Relaxed structures from a DFT study of these cases:
- O on C's site with added H near the interface of SiO2 on the polar faces of 4H-SiC
- O on C's site near the interface of SiO2 on the polar faces of 4H-SiC

They can include metastable forms and reference structures, such as a clean host or a free molecule. Learned potentials proposed many of the starting structures, and made any amorphous part.

A periodic cell (C90H9O64Si120, net moment 1 μB), relaxed in r2SCAN:
283
Lattice="11.0972 0 0 -0.4268 11.089 0 -0.8096 0.6209 25.9901" pbc="T T T"
C 4.064 4.621 0.493
C 4.931 1.621 0.629
C 3.173 7.608 0.609
C 10.851 0.094 0.744
C 7.963 1.024 0.717
C 1.886 2.367 0.741
C 0.973 5.286 0.713
C 6.163 6.845 0.679
C 8.278 9.008 0.683
C 2.317 10.543 0.736
C 10.015 3.035 0.769
C 7.036 3.874 0.758
C 9.184 6.05 0.8
C 0.18 8.27 0.781
C 5.305 9.799 0.761
Si 3.626 2.884 1.217
Si 2.755 5.838 1.154
Si 7.036 10.303 1.249
Si 6.598 2.159 1.326
Si 5.743 5.114 1.277
Si 7.856 7.304 1.337
Si 4.882 8.066 1.309
Si 1.892 8.8 1.317
Si 4.034 11.025 1.337
Si 1.458 0.644 1.358
Si 0.606 3.563 1.367
Si 8.739 4.301 1.375
Si -0.225 6.568 1.421
Si 9.983 9.482 1.36
Si 9.635 1.347 1.477
C 3.621 2.884 3.143
C 2.752 5.827 3.109
C 1.466 0.652 3.238
C 6.598 2.135 3.213
C 0.619 3.593 3.247
C 8.738 4.341 3.249
C 5.733 5.095 3.178
C 7.878 7.302 3.222
C 4.885 8.048 3.19
C 1.899 8.785 3.203
C 10.001 9.505 3.244
C 7.038 10.293 3.17
C 4.035 11.015 3.216
C 9.605 1.371 3.313
C -0.222 6.554 3.275
Si 6.176 0.411 3.831
Si 3.182 1.162 3.828
Si 5.313 3.371 3.821
Si 2.34 4.111 3.803
Si 7.441 5.578 3.845
Si 4.452 6.321 3.806
Si 1.496 7.054 3.834
Si 6.593 8.555 3.82
Si 3.604 9.274 3.822
Si 0.211 1.88 3.907
Si 8.304 2.617 3.871
Si 10.447 4.827 3.882
Si 9.583 7.789 3.878
Si 0.62 10.01 3.862
Si 8.728 10.736 3.884
C 6.173 0.399 5.72
C 3.183 1.155 5.727
C 5.317 3.366 5.722
C 2.342 4.111 5.715
C 7.445 5.582 5.741
C 4.458 6.319 5.715
C 1.492 7.052 5.732
C 6.592 8.552 5.725
C 3.601 9.254 5.699
C 0.201 1.884 5.787
C 8.306 2.62 5.751
C 10.446 4.834 5.765
C 9.587 7.795 5.763
C 0.624 10.016 5.761
C 8.727 10.744 5.769
Si 6.597 2.125 6.341
Si 4.027 10.968 6.299
Si 1.485 0.657 6.392
Si 9.579 1.384 6.385
Si 3.612 2.881 6.354
Si 0.644 3.614 6.38
Si 8.731 4.348 6.371
Si 5.734 5.092 6.358
Si 2.765 5.827 6.372
Si -0.215 6.564 6.367
Si 7.867 7.316 6.36
Si 4.885 8.043 6.351
Si 1.908 8.775 6.368
Si 10.013 9.522 6.393
Si 7.016 10.268 6.383
C 4.014 10.925 8.143
C 6.591 2.12 8.224
C -0.211 6.573 8.245
C 7.866 7.33 8.239
C 1.485 0.668 8.29
C 9.573 1.389 8.267
C 3.622 2.874 8.258
C 0.658 3.617 8.267
C 8.734 4.348 8.252
C 5.733 5.096 8.251
C 2.765 5.825 8.274
C 4.889 8.042 8.251
C 1.903 8.777 8.262
C 10.014 9.535 8.281
C 7.013 10.281 8.283
Si 4.873 1.549 8.701
Si 9.165 6.111 8.833
Si 7.858 0.925 8.927
Si 1.94 2.395 8.936
Si 10.049 3.104 8.861
Si 6.996 3.845 8.853
Si 4.041 4.596 8.929
Si 1.059 5.342 8.914
Si 6.169 6.822 8.893
Si 3.19 7.555 8.911
Si 0.197 8.295 8.901
Si 8.297 9.051 8.906
Si 5.303 9.766 8.889
Si 2.333 10.504 8.883
Si -0.661 11.269 8.914
H 4.787 1.09 10.104
C 10.079 3.109 10.728
C 7.028 3.893 10.71
C 9.174 6.143 10.686
C 4.037 4.677 10.844
C 1.059 5.359 10.829
C 6.177 6.843 10.793
C 3.19 7.591 10.821
C 0.191 8.306 10.794
C 8.297 9.077 10.804
C 5.324 9.765 10.805
C 2.304 10.519 10.782
C -0.666 11.302 10.811
C 7.811 0.976 10.858
C 2.002 2.424 10.862
Si 8.768 4.387 11.131
Si 1.497 0.697 11.424
Si 5.786 5.125 11.414
Si -0.25 6.582 11.409
Si 7.888 7.324 11.399
Si 1.894 8.81 11.429
Si 10.019 9.563 11.407
Si 9.581 1.452 11.479
O 5.036 2.271 11.529
Si 0.64 3.637 11.48
Si 2.759 5.889 11.473
Si 4.901 8.066 11.474
Si 7.006 10.307 11.453
Si 6.682 2.307 11.621
Si 3.975 10.81 11.56
Si 3.609 3.065 11.67
C 8.757 4.354 12.861
C 1.495 0.698 13.284
C 5.826 5.1 13.305
C -0.274 6.562 13.312
C 7.91 7.294 13.297
C 1.88 8.823 13.307
C 10.023 9.582 13.279
C 7.025 10.299 13.344
C 0.576 3.652 13.433
C 2.781 5.89 13.39
C 4.925 8.072 13.42
C 9.605 1.473 13.458
C 6.694 2.215 13.528
C 4.028 10.993 13.452
C 3.559 2.99 13.595
Si 7.656 5.464 13.826
Si 10.217 4.83 13.875
Si 1.424 7.109 13.923
Si 9.604 7.84 13.864
Si 0.624 10.067 13.905
Si 8.737 10.797 13.95
Si 6.188 0.446 14.009
Si 3.171 1.176 14.003
Si 0.245 1.895 14.011
Si 8.408 2.913 13.971
Si 5.37 3.446 14.049
Si 4.556 6.323 13.953
Si 6.666 8.543 13.978
Si 2.228 4.243 14.118
Si 3.56 9.231 14.061
C 8.771 4.463 15.19
H 1.257 7.186 15.369
O 9.541 7.969 15.497
O 6.039 0.403 15.623
O 2.968 1.022 15.633
O 4.77 6.197 15.588
O 6.988 8.578 15.614
O 0.664 10.232 15.554
O 8.732 10.536 15.583
O 0.446 1.686 15.673
O 5.545 3.681 15.674
O 1.919 4.549 15.717
O 3.312 8.924 15.675
Si 1.532 0.56 16.249
Si 8.484 9.024 16.151
H 8.764 4.525 16.275
Si 5.167 4.968 16.58
H 10.411 1.799 17.115
Si 3.072 8.262 17.146
Si 6.219 0.748 17.175
Si 2.363 5.167 17.154
O 2.409 6.779 17.164
O 7.451 1.783 17.316
O 3.848 4.598 17.439
O 6.239 5.353 17.72
O 8.739 8.969 17.721
O 4.888 1.468 17.772
O 4.54 8.185 17.809
O 1.636 0.443 17.852
O 6.081 10.416 17.912
O 10.018 1.567 17.968
O 2.101 9.146 18.095
Si 8.597 2.168 18.391
O 1.476 4.593 18.379
O 8.688 3.791 18.529
O 8.933 6.492 18.715
Si 5.567 9.074 18.668
Si 8.378 7.999 18.959
Si 1.47 10.356 18.965
O 6.768 8.078 19.087
Si 4.556 2.229 19.169
O 2.99 2.607 19.295
Si 5.869 5.066 19.312
O 5.482 3.504 19.433
Si 8.69 5.088 19.502
Si 1.877 3.699 19.685
O 0.053 10.033 19.658
O 8.152 1.456 19.777
H 4.817 5.942 19.819
O 4.818 9.559 20.002
O 0.527 2.983 20.229
O 7.226 5.244 20.18
O 2.486 10.705 20.2
O 4.968 1.176 20.316
O 9.043 8.598 20.29
O 9.807 4.873 20.642
Si 4.042 10.781 20.693
Si 10.085 9.705 20.827
O 2.435 4.643 20.908
Si 8.659 1.175 21.28
Si -0.524 3.607 21.308
O 9.249 11 21.321
O 9.501 2.49 21.734
O 1.046 6.703 21.749
O -0.232 9.036 22.081
O 7.343 0.932 22.211
Si 1.642 5.255 22.189
O 4.508 10.673 22.242
O 0.396 4.23 22.512
Si 0.187 7.641 22.753
Si 5.622 11.523 23.073
O 9.958 6.796 23.194
O 2.521 5.529 23.52
O 5.231 1.576 23.838
O 1.134 7.912 24.044
O 8.835 4.449 24.085
O 4.081 3.692 24.201
O 2.621 1.566 24.346
O 9.776 2.022 24.305
O 5.084 5.972 24.296
O 3.937 8.163 24.252
O 6.678 8.235 24.256
O 2.393 10.101 24.318
O 8.709 10.363 24.315
O 6.162 10.644 24.303
O 0 11.219 24.314
Si 9.588 5.869 24.458
Si 3.676 5.17 24.6
Si 4.067 2.199 24.738
Si 5.325 7.497 24.801
Si 2.443 8.546 24.752
Si 7.318 9.656 24.821
Si 1.5 11.302 24.884
Si 9.635 11.611 24.87
Si 8.804 3.11 25.031
O 7.455 2.124 25.309
O -0.096 5.655 25.272
O 8.543 6.75 25.341
H 0.994 3.001 25.636
H 6.261 4.487 25.653
H -0.657 8.841 25.676
H 4.464 10.43 25.659

A periodic cell (C90H9O64Si120, charge +3), relaxed in r2SCAN:
283
Lattice="11.0972 0 0 -0.4268 11.089 0 -0.8096 0.6209 25.9901" pbc="T T T"
C 4.059 4.634 0.487
C 4.923 1.634 0.627
C 3.169 7.622 0.608
C 10.845 0.106 0.742
C 7.956 1.036 0.713
C 1.88 2.38 0.737
C 0.967 5.299 0.706
C 6.157 6.861 0.68
C 8.274 9.019 0.684
C 2.312 10.555 0.735
C 10.007 3.046 0.768
C 7.029 3.887 0.758
C 9.179 6.062 0.798
C 0.178 8.284 0.785
C 5.298 9.811 0.763
Si 2.751 5.851 1.133
Si 3.621 2.899 1.195
Si 7.032 10.315 1.23
Si 1.452 0.656 1.34
Si 6.589 2.171 1.31
Si 0.598 3.576 1.349
Si 5.734 5.129 1.26
Si 7.85 7.316 1.325
Si 4.875 8.079 1.298
Si 1.892 8.813 1.306
Si 9.977 9.494 1.346
Si 4.027 11.039 1.322
Si 8.734 4.313 1.361
Si -0.23 6.581 1.408
Si 9.629 1.359 1.463
C 3.613 2.898 3.142
C 2.747 5.84 3.109
C 1.46 0.665 3.237
C 6.591 2.149 3.215
C 0.612 3.607 3.245
C 8.731 4.354 3.248
C 5.726 5.111 3.178
C 7.872 7.315 3.222
C 4.877 8.066 3.199
C 1.898 8.799 3.212
C 9.994 9.516 3.243
C 7.032 10.305 3.17
C 4.03 11.031 3.219
C 9.595 1.383 3.312
C -0.227 6.567 3.275
Si 6.173 0.423 3.808
Si 3.175 1.177 3.8
Si 5.306 3.388 3.797
Si 2.332 4.126 3.78
Si 7.434 5.592 3.829
Si 4.445 6.337 3.793
Si 1.491 7.063 3.815
Si 6.589 8.567 3.806
Si 3.603 9.296 3.814
Si 0.61 10.02 3.839
Si 0.201 1.895 3.883
Si 8.298 2.631 3.852
Si 10.439 4.841 3.865
Si 9.577 7.799 3.862
Si 8.721 10.746 3.868
C 6.173 0.415 5.726
C 3.174 1.171 5.728
C 5.309 3.382 5.723
C 2.33 4.128 5.718
C 7.439 5.593 5.739
C 4.451 6.341 5.721
C 1.486 7.058 5.731
C 6.586 8.563 5.727
C 3.601 9.288 5.734
C 0.187 1.9 5.777
C 8.301 2.633 5.755
C 10.437 4.845 5.763
C 9.581 7.803 5.762
C 0.614 10.024 5.755
C 8.718 10.752 5.769
Si 1.458 0.672 6.338
Si 6.595 2.143 6.299
Si 3.599 2.902 6.303
Si 5.73 5.115 6.34
Si 7.862 7.325 6.347
Si 4.888 8.061 6.349
Si 1.894 8.776 6.323
Si 4.036 11.013 6.27
Si 9.571 1.39 6.367
Si 0.629 3.628 6.362
Si 8.723 4.364 6.358
Si 2.762 5.842 6.362
Si -0.226 6.573 6.354
Si 10 9.526 6.377
Si 7.015 10.27 6.372
C 6.591 2.13 8.245
C 5.725 5.113 8.247
C -0.217 6.576 8.246
C 7.859 7.334 8.239
C 4.018 11.004 8.249
C 1.454 0.676 8.271
C 9.566 1.393 8.26
C 3.6 2.893 8.271
C 0.644 3.622 8.26
C 8.725 4.353 8.255
C 2.761 5.833 8.282
C 4.884 8.071 8.269
C 1.894 8.759 8.256
C 10.004 9.536 8.28
C 7.003 10.284 8.29
Si 4.881 1.658 8.556
Si 2.267 10.486 8.638
Si 6.99 3.873 8.839
Si 9.157 6.115 8.829
Si 7.874 0.908 8.915
Si 1.9 2.402 8.918
Si 10.035 3.107 8.854
Si 4.043 4.617 8.916
Si 1.05 5.346 8.912
Si 6.168 6.838 8.891
Si 3.201 7.549 8.911
Si 0.173 8.291 8.897
Si 8.292 9.043 8.906
Si 5.315 9.778 8.922
Si -0.69 11.262 8.91
H 2.92 11.094 10.094
C 10.061 3.098 10.724
C 6.96 3.833 10.704
C 9.162 6.127 10.685
C 7.846 0.937 10.841
C 1.946 2.409 10.838
C 4.056 4.576 10.838
C 1.057 5.35 10.829
C 6.167 6.845 10.798
C 3.208 7.565 10.823
C 0.21 8.318 10.792
C 8.298 9.057 10.809
C -0.669 11.288 10.811
C 5.298 9.835 10.852
C 2.376 10.608 10.93
O 4.877 1.637 11.148
Si 8.743 4.361 11.126
Si 5.777 5.111 11.425
Si -0.253 6.57 11.419
Si 7.888 7.309 11.415
Si 1.915 8.768 11.434
Si 10.018 9.552 11.424
Si 1.436 0.725 11.474
Si 9.589 1.444 11.491
Si 6.688 2.201 11.55
Si 0.605 3.643 11.486
Si 2.762 5.84 11.483
Si 4.905 8.063 11.502
Si 7.038 10.285 11.481
Si 3.557 2.955 11.602
Si 4.084 10.959 11.686
C 8.738 4.346 12.85
C 1.478 0.7 13.307
C 5.82 5.092 13.295
C -0.28 6.551 13.315
C 7.906 7.282 13.306
C 1.894 8.826 13.297
C 10.025 9.57 13.286
C 6.622 2.187 13.429
C 0.568 3.638 13.43
C 2.789 5.871 13.38
C 4.924 8.067 13.434
C 7.029 10.29 13.36
C 9.587 1.463 13.461
C 3.589 2.932 13.502
C 4.041 10.999 13.509
Si 7.644 5.454 13.833
Si 8.376 2.9 13.938
Si 10.2 4.812 13.879
Si 1.425 7.092 13.92
Si 9.6 7.829 13.886
Si 0.618 10.061 13.925
Si 3.153 1.167 14.04
Si 0.223 1.893 14.048
Si 5.359 3.441 14.022
Si 4.56 6.309 13.968
Si 6.674 8.532 14.008
Si 8.742 10.783 13.976
Si 6.208 0.434 14.055
Si 2.231 4.226 14.095
Si 3.561 9.203 14.103
C 8.728 4.429 15.182
H 1.275 7.19 15.364
O 9.542 7.96 15.508
O 6.085 0.448 15.646
O 5.519 3.646 15.635
O 4.802 6.173 15.583
O 6.996 8.573 15.627
O 0.677 10.232 15.559
O 8.744 10.523 15.595
O 2.948 1.051 15.652
O 0.433 1.681 15.69
O 1.969 4.505 15.689
O 3.307 8.934 15.69
Si 8.492 9.016 16.189
Si 1.518 0.559 16.29
H 8.712 4.469 16.268
Si 5.183 4.932 16.584
O 2.424 6.757 17.115
Si 6.242 0.756 17.226
H 10.451 1.869 17.212
Si 2.377 5.141 17.151
Si 3.07 8.248 17.178
O 7.467 1.796 17.337
O 3.86 4.572 17.424
O 6.269 5.3 17.701
O 8.755 8.967 17.745
O 4.895 1.46 17.788
O 4.546 8.181 17.803
O 6.096 10.399 17.904
O 1.212 11.514 17.875
O 10.02 1.535 18.007
O 2.082 9.124 18.099
Si 8.61 2.174 18.428
O 1.476 4.57 18.353
O 8.731 3.797 18.521
O 8.953 6.495 18.718
Si 5.576 9.064 18.68
Si 8.387 7.991 18.988
Si 1.462 10.331 18.997
O 6.773 8.059 19.075
Si 4.554 2.22 19.192
O 2.99 2.606 19.29
Si 5.892 5.046 19.312
O 5.49 3.49 19.438
Si 8.718 5.09 19.508
Si 1.874 3.695 19.686
O 0.038 10.016 19.663
O 8.132 1.47 19.801
H 4.838 5.941 19.777
O 4.822 9.554 20
O 0.527 2.982 20.229
O 7.247 5.233 20.172
O 2.485 10.674 20.218
O 4.956 1.163 20.333
O 9.028 8.6 20.321
O 9.827 4.88 20.652
Si 4.042 10.764 20.711
Si 10.075 9.71 20.848
O 2.431 4.662 20.887
Si 8.657 1.184 21.301
Si -0.515 3.608 21.319
O 9.248 11.011 21.329
O 9.502 2.5 21.746
O 1.046 6.718 21.746
O -0.231 9.053 22.098
O 7.345 0.935 22.234
Si 1.644 5.269 22.176
O 4.517 10.652 22.254
O 0.411 4.235 22.517
Si 0.186 7.65 22.752
Si 5.62 11.52 23.08
O 9.956 6.807 23.191
O 2.53 5.545 23.506
O 5.22 1.572 23.84
O 8.82 4.466 24.088
O 1.128 7.915 24.054
O 4.088 3.703 24.204
O 9.768 2.034 24.307
O 5.092 5.98 24.304
O 3.936 8.172 24.254
O 6.683 8.24 24.258
O 2.395 10.114 24.319
O 8.708 10.368 24.317
O 6.155 10.654 24.328
O -0.006 11.226 24.315
O 2.608 1.585 24.351
Si 9.584 5.881 24.449
Si 3.679 5.183 24.58
Si 4.06 2.207 24.725
Si 2.44 8.556 24.739
Si 5.325 7.509 24.791
Si 7.317 9.662 24.813
Si 1.495 11.313 24.871
Si 9.628 11.621 24.858
Si 8.793 3.123 25.019
O 7.444 2.137 25.311
O -0.102 5.652 25.273
O 8.551 6.771 25.345
H 0.987 3.013 25.631
H 6.252 4.5 25.653
H -0.653 8.855 25.679
H 4.456 10.44 25.66

A periodic cell (C90H9O64Si120, charge +3), relaxed in r2SCAN:
283
Lattice="11.0972 0 0 -0.4268 11.089 0 -0.8096 0.6209 25.9901" pbc="T T T"
C 4.065 4.622 0.488
C 4.93 1.621 0.626
C 3.176 7.611 0.607
C 10.851 0.095 0.74
C 7.962 1.024 0.711
C 1.886 2.368 0.736
C 0.973 5.288 0.704
C 6.162 6.85 0.68
C 8.28 9.009 0.683
C 2.319 10.544 0.733
C 10.012 3.035 0.765
C 7.034 3.875 0.756
C 9.186 6.051 0.798
C 0.186 8.274 0.784
C 5.305 9.799 0.763
Si 2.757 5.841 1.132
Si 3.628 2.887 1.192
Si 7.037 10.303 1.231
Si 1.458 0.643 1.337
Si 6.596 2.159 1.308
Si 0.603 3.565 1.345
Si 5.741 5.119 1.259
Si 7.856 7.306 1.325
Si 4.881 8.068 1.3
Si 1.9 8.801 1.306
Si 9.983 9.483 1.344
Si 4.034 11.027 1.322
Si 8.739 4.302 1.358
Si -0.223 6.572 1.407
Si 9.635 1.347 1.46
C 3.621 2.885 3.141
C 2.753 5.832 3.108
C 1.467 0.65 3.235
C 6.598 2.136 3.213
C 0.617 3.595 3.242
C 8.735 4.343 3.245
C 5.732 5.101 3.176
C 7.877 7.304 3.223
C 4.882 8.056 3.201
C 1.907 8.787 3.212
C 10 9.504 3.241
C 7.037 10.294 3.172
C 4.037 11.018 3.218
C 9.601 1.371 3.309
C -0.219 6.559 3.274
Si 6.177 0.411 3.814
Si 3.184 1.161 3.796
Si 8.304 2.619 3.85
Si 5.317 3.378 3.788
Si 2.339 4.118 3.769
Si 7.44 5.582 3.828
Si 4.45 6.327 3.794
Si 1.499 7.056 3.823
Si 6.594 8.556 3.809
Si 3.608 9.286 3.824
Si 0.618 10.003 3.837
Si 0.207 1.879 3.876
Si 10.442 4.834 3.855
Si 9.582 7.789 3.863
Si 8.727 10.734 3.867
C 6.175 0.403 5.731
C 3.183 1.155 5.725
C 5.326 3.374 5.713
C 2.338 4.12 5.708
C 7.444 5.582 5.741
C 4.456 6.329 5.722
C 1.496 7.056 5.741
C 6.592 8.552 5.728
C 3.607 9.28 5.743
C 0.199 1.88 5.772
C 8.308 2.622 5.755
C 10.435 4.843 5.753
C 9.586 7.791 5.763
C 0.619 9.998 5.751
C 8.726 10.741 5.768
Si 1.471 0.628 6.318
Si 6.602 2.128 6.303
Si 3.62 2.892 6.259
Si 0.623 3.626 6.311
Si 5.735 5.107 6.341
Si 7.867 7.315 6.349
Si 4.039 10.997 6.306
Si 9.578 1.377 6.365
Si 8.726 4.353 6.358
Si 2.767 5.836 6.364
Si -0.215 6.568 6.357
Si 4.892 8.052 6.354
Si 1.908 8.777 6.369
Si 10.006 9.512 6.379
Si 7.021 10.26 6.373
C 6.596 2.126 8.249
C 3.617 2.877 8.241
C 0.635 3.619 8.229
C 5.728 5.098 8.249
C 7.863 7.321 8.24
C 1.468 0.617 8.258
C 9.572 1.383 8.26
C 8.734 4.343 8.258
C 2.765 5.822 8.289
C -0.208 6.565 8.251
C 4.888 8.057 8.27
C 1.912 8.784 8.281
C 10.011 9.521 8.279
C 7.015 10.272 8.286
C 4.033 10.995 8.27
Si 4.894 1.628 8.58
Si 1.888 2.343 8.553
Si 6.998 3.865 8.843
Si 9.164 6.108 8.834
Si 7.877 0.897 8.916
Si 10.034 3.091 8.862
Si 4.046 4.61 8.921
Si 1.057 5.343 8.918
Si 6.169 6.829 8.893
Si 3.194 7.554 8.922
Si 0.198 8.289 8.903
Si 8.298 9.032 8.905
Si 5.325 9.767 8.919
Si 2.333 10.497 8.907
Si -0.69 11.245 8.905
H 2.06 3.018 10.121
C 10.071 3.091 10.736
C 6.966 3.829 10.708
C 9.16 6.117 10.688
C 7.846 0.93 10.841
C 1.053 5.329 10.844
C 6.165 6.836 10.799
C 3.198 7.556 10.836
C 0.199 8.3 10.8
C 8.293 9.05 10.807
C 5.301 9.821 10.835
C 2.348 10.556 10.803
C -0.671 11.279 10.802
C 4.056 4.562 10.85
O 4.871 1.67 11.128
C 1.956 2.441 11.058
Si 8.743 4.356 11.136
Si 1.457 0.651 11.44
Si 5.782 5.106 11.431
Si -0.259 6.566 11.426
Si 7.885 7.303 11.415
Si 1.899 8.786 11.447
Si 10.012 9.539 11.421
Si 9.591 1.431 11.492
Si 6.688 2.196 11.55
Si 2.76 5.837 11.497
Si 4.898 8.059 11.498
Si 7.026 10.274 11.476
Si 0.56 3.668 11.588
Si 4.005 10.933 11.565
Si 3.63 2.961 11.698
C 8.743 4.339 12.86
C 1.483 0.691 13.287
C 5.819 5.084 13.302
C -0.286 6.542 13.325
C 7.902 7.276 13.306
C 1.881 8.804 13.313
C 10.019 9.566 13.283
C 6.621 2.18 13.428
C 2.785 5.858 13.396
C 4.921 8.06 13.43
C 7.023 10.282 13.353
C 4.022 10.987 13.43
C 9.587 1.455 13.462
C 0.551 3.644 13.493
C 3.613 2.927 13.57
Si 7.638 5.45 13.835
Si 8.374 2.891 13.942
Si 10.184 4.817 13.918
Si 1.418 7.082 13.936
Si 9.595 7.826 13.885
Si 0.615 10.048 13.923
Si 6.181 0.418 14.02
Si 3.161 1.138 14.032
Si 4.56 6.306 13.973
Si 6.667 8.526 14.004
Si 8.733 10.775 13.973
Si 0.224 1.876 14.051
Si 5.38 3.437 14.06
Si 2.236 4.222 14.132
Si 3.553 9.201 14.084
C 8.706 4.428 15.193
H 1.263 7.159 15.382
O 9.537 7.956 15.507
O 6.038 0.439 15.615
O 2.957 1 15.642
O 4.809 6.174 15.588
O 6.991 8.566 15.624
O 0.661 10.219 15.557
O 8.733 10.519 15.593
O 0.447 1.665 15.688
O 5.567 3.659 15.666
O 1.975 4.499 15.721
O 3.318 8.94 15.68
Si 8.486 9.011 16.187
Si 1.523 0.536 16.288
H 8.676 4.468 16.279
Si 5.2 4.948 16.601
O 2.434 6.761 17.118
Si 6.235 0.742 17.195
H 10.46 1.866 17.215
Si 2.392 5.148 17.173
Si 3.082 8.252 17.167
O 7.473 1.77 17.307
O 3.877 4.579 17.437
O 6.276 5.329 17.723
O 8.757 8.959 17.742
O 4.901 1.451 17.782
O 4.556 8.171 17.795
O 6.099 10.386 17.873
O 1.214 11.509 17.874
O 10.02 1.531 18.005
O 2.098 9.128 18.092
Si 8.601 2.157 18.412
O 1.493 4.58 18.378
O 8.711 3.781 18.512
O 8.951 6.48 18.708
Si 5.584 9.06 18.666
Si 8.392 7.978 18.983
Si 1.471 10.326 18.995
O 6.779 8.057 19.076
Si 4.569 2.215 19.185
O 3.006 2.603 19.286
Si 5.902 5.045 19.328
O 5.509 3.484 19.426
Si 8.72 5.074 19.501
Si 1.891 3.686 19.697
O 0.048 10.004 19.661
O 8.126 1.451 19.786
H 4.843 5.926 19.812
O 4.83 9.558 19.983
O 0.545 2.963 20.231
O 7.259 5.225 20.186
O 2.492 10.674 20.216
O 4.968 1.161 20.331
O 9.043 8.578 20.314
O 9.842 4.861 20.63
Si 4.051 10.762 20.703
Si 10.082 9.695 20.842
O 2.445 4.642 20.907
Si 8.657 1.169 21.286
Si -0.508 3.591 21.31
O 9.247 10.995 21.316
O 9.505 2.484 21.729
O 1.052 6.703 21.75
O -0.226 9.042 22.095
O 7.35 0.923 22.227
Si 1.645 5.254 22.185
O 4.524 10.642 22.246
O 0.407 4.221 22.515
Si 0.192 7.64 22.751
Si 5.626 11.509 23.075
O 9.961 6.797 23.19
O 2.525 5.53 23.518
O 5.226 1.56 23.835
O 8.823 4.455 24.087
O 1.132 7.907 24.053
O 4.097 3.692 24.205
O 9.772 2.022 24.302
O 5.095 5.97 24.304
O 3.942 8.163 24.252
O 6.688 8.229 24.258
O 2.402 10.104 24.317
O 8.714 10.357 24.316
O 6.162 10.643 24.322
O 0.001 11.217 24.313
O 2.614 1.576 24.35
Si 9.589 5.87 24.448
Si 3.683 5.171 24.584
Si 4.068 2.196 24.722
Si 2.446 8.546 24.737
Si 5.33 7.499 24.791
Si 7.323 9.652 24.812
Si 1.502 11.303 24.869
Si 9.634 11.611 24.854
Si 8.798 3.111 25.016
O 7.449 2.125 25.309
O -0.097 5.641 25.272
O 8.558 6.761 25.345
H 0.994 3.001 25.629
H 6.256 4.488 25.651
H -0.644 8.845 25.678
H 4.464 10.427 25.66
